Computed values

Task: estimate the revPBE0 result for rocksalt barium telluride.
Answer: theoretical band-gap energy 3.08 eV